Formula & Functional & Remark & Result & lab value \\
\hline
F-43m CuCl(110) on F-43m BeSe(110) & r2SCAN+rVV10 with HSE06 band edges & this method missed its lab check & valence band offset Ev(CuCl) − Ev(BeSe) -0.04 eV; conduction band offset Ec(CuCl) − Ec(BeSe) -1.02 eV & - \\
cubic GaSb(110)/cubic InAs(110) interface & r2SCAN+rVV10 with HSE06 band edges & - & valence band offset Ev(GaSb) − Ev(InAs) 0.58 eV; conduction band offset Ec(GaSb) − Ec(InAs) 0.90 eV & the interface of GaSb with InAs: valence band offset = 0.51 eV (GaSb's edge is the higher, (100) face, derived from measured 0.150 eV band overlap, superlattice optical absorption), conduction band offset = 0.88 eV (in size) \\
tetragonal AgInSe₂(103)/chalcopyrite CuAlTe₂(103) interface, lattice match 2 & r2SCAN+rVV10 & not checked against measurements & valence band offset Ev(AgInSe₂) − Ev(CuAlTe₂) -0.59 eV; conduction band offset Ec(AgInSe₂) − Ec(CuAlTe₂) -1.81 eV & - \\
I-42m Cu2CdGeSe4(001) on I-4 InPS4(100) & r2SCAN+rVV10 with HSE06 band edges & - & valence band offset Ev(Cu₂CdGeSe₄) − Ev(InPS₄) 2.41 eV; conduction band offset Ec(Cu₂CdGeSe₄) − Ec(InPS₄) -0.22 eV & - \\
fluorite CaF₂(110)/palmierite-type Sr₃V₂O₈(011̄2) interface & r2SCAN+rVV10 with HSE06 band edges & - & valence band offset Ev(CaF₂) − Ev(Sr₃V₂O₈) -2.46 eV; conduction band offset Ec(CaF₂) − Ec(Sr₃V₂O₈) 1.80 eV & - \\
tetragonal AgGaSe₂(101)/tetragonal CdSnP₂(101) interface & r2SCAN+rVV10 with dielectric-dependent hybrid r2SCAN band edges & this method missed its lab check & valence band offset Ev(AgGaSe₂) − Ev(CdSnP₂) -0.23 eV; conduction band offset Ec(AgGaSe₂) − Ec(CdSnP₂) 0.08 eV & - \\
rhombohedral NaInS₂(101̄4)/cubic GaAs(110) interface & r2SCAN+rVV10 with HSE06 band edges & - & valence band offset Ev(NaInS₂) − Ev(GaAs) -1.89 eV; conduction band offset Ec(NaInS₂) − Ec(GaAs) -0.39 eV & - \\
hexagonal ZnO(112̄0)/orthorhombic LaYO₃(110) interface & r2SCAN+rVV10 with HSE06 band edges & - & valence band offset Ev(ZnO) − Ev(LaYO₃) -0.06 eV; conduction band offset Ec(ZnO) − Ec(LaYO₃) -3.90 eV & - \\
trigonal Ge₂Sb₂Te₅(0001)/β-Lu₂Si₂O₇(010) interface & r2SCAN+rVV10 with HSE06 band edges & - & valence band offset Ev(Ge₂Sb₂Te₅) − Ev(Lu₂Si₂O₇) 2.18 eV; conduction band offset Ec(Ge₂Sb₂Te₅) − Ec(Lu₂Si₂O₇) -4.21 eV & - \\
P63mc CuI(10-10) on P-3m1 PtS2(0001) & r2SCAN+rVV10 with HSE06 band edges & - & valence band offset Ev(CuI) − Ev(PtS₂) 0.45 eV; conduction band offset Ec(CuI) − Ec(PtS₂) 1.84 eV & - \\
orthorhombic InI(001)/hexagonal MoTe₂(0001) interface & r2SCAN+rVV10 with HSE06 band edges & - & valence band offset Ev(InI) − Ev(MoTe₂) 0.29 eV; conduction band offset Ec(InI) − Ec(MoTe₂) 0.50 eV & - \\
I-42d ZnGeAs2(110) on F-43m GaAs(110) & r2SCAN+rVV10 with dielectric-dependent hybrid r2SCAN band edges & not checked against measurements & valence band offset Ev(ZnGeAs₂) − Ev(GaAs) 0.13 eV; conduction band offset Ec(ZnGeAs₂) − Ec(GaAs) -0.24 eV & - \\
tetragonal AlInAs₂(112) [zincblende (110)]/hexagonal WSe₂(0001) interface & r2SCAN+rVV10 with HSE06 band edges & - & valence band offset Ev(AlInAs₂) − Ev(WSe₂) -0.12 eV; conduction band offset Ec(AlInAs₂) − Ec(WSe₂) -0.14 eV & - \\
zircon-type HfSiO₄(110)/tetragonal PbClF(001) interface & r2SCAN+rVV10 with HSE06 band edges & - & valence band offset Ev(HfSiO₄) − Ev(PbClF) -1.42 eV & - \\
Fm-3m Li2Te(111) on Cmc21 BaMgF4(010) & r2SCAN+rVV10 with HSE06 band edges & - & valence band offset Ev(Li₂Te) − Ev(BaMgF₄) 5.97 eV; conduction band offset Ec(Li₂Te) − Ec(BaMgF₄) -0.58 eV & - \\
tetragonal CdSnP₂(110)/tetragonal CuGaTe₂(110) interface & HSE06 & not checked against measurements & valence band offset Ev(CdSnP₂) − Ev(CuGaTe₂) -0.62 eV; conduction band offset Ec(CdSnP₂) − Ec(CuGaTe₂) -0.62 eV & - \\